A surface Ru atom (bonded to H and 9 Ru, and to C of the adsorbate; 1.2 Å below the adsorbate-free surface's top heavy atom) beside intact adsorbed Pt(MeCp)Me3 on Ru(0001)-p(2×2)-O (θ = 1/4, hcp sites) (θ = 0.99 nm⁻²) was studied in PBEsol ΔSCF on r2SCAN+rVV10 geometries (remark: its lab check passed, but had no case like this; partly dissociated, with a bond stretched by over 18%), where its core-level Ru 3d5/2 binding energy (from the Fermi level, calibrated to one measured line) equals 279.70 eV and its core-level Ru 3d5/2 binding-energy shift (relative to the substrate's own line) equals -0.29 eV.